Simulation summary

MACE-MPA-0 (machine-learned potential) gives PbZn5SeTe5 in P3m1 a mean atomic volume of 31.3 Å^3/atom.